compound; symmetry; case; method; remark; surface energy [J/m²]
BaPt; P6_3/mmc, #194; (10-10) slab; r2SCAN+rVV10; -; 0.74
Co2ZrAl; Fm-3m, #225; (221) slab; r2SCAN meta-GGA; -; 2.49
Hf2Ga; I4/mcm, #140; (211) slab; r2SCAN meta-GGA; -; 1.95
K2MnCr2S6; C2/m, #12; (001) slab; r2SCAN meta-GGA; may be polar; 0.96
BaMg5Au3; Cmcm, #63; (021) slab; r2SCAN meta-GGA; -; 0.77
CuV2Te4; C2/m, #12; (103) slab; r2SCAN meta-GGA; -; 0.36
SrNi3Ge2; P6_3/mmc, #194; (11-20) slab, no spin; r2SCAN meta-GGA; -; 1.30
Cr5Se6S2; P-3m1, #164; (02-21) slab; r2SCAN meta-GGA; -; 0.63
Sr7Pb3N2; Cmmm, #65; (100) slab; r2SCAN meta-GGA; -; 0.57
rubidium hexafluororuthenate(V); R-3m, #166; (10-10) slab; r2SCAN meta-GGA; -; 0.13
Ni(BF4)F; C2/c; (100) surface; r2SCAN+U; -; 0.35
YAuIn2; I4/mmm, #139; (100) slab; r2SCAN meta-GGA; -; 0.98